Calculated properties

Experimentally, LaSi2 (I41/amd) has a formation enthalpy of -44.4 kcal/mol (298 K). rVV10 predicts that α-ThSi2-type lanthanum disilicide has a ΔE<sub>f</sub> of -0.57 eV/atom.
In experiments on La2S3 (phase not stated), the cohesive energy is 6.04 eV per atom (heats of formation). r2SCAN meta-GGA gives La<sub>2</sub>S<sub>3</sub> (lanthanum(III) sulfide) in Pnma an energy required to separate the solid into free neutral atoms of 5.85 eV/atom.
B3LYP predicts that Cr<sub>2</sub>GaC (chromium gallium carbide) in P6<sub>3</sub>/mmc has a cell volume per atom of 12.5 Å³/atom.
vdW-DF3-opt2 gives B20 RuGe a cell volume per atom of 14.4 Å³/atom.